Computed values

| Formula | Symmetry | Theory | Density of states within about 0.2 eV of the Fermi level [states/eV per atom] |
|---|---|---|---|
| Ca2Pt3Si | R-3m | DFT-LDA | 0.468 |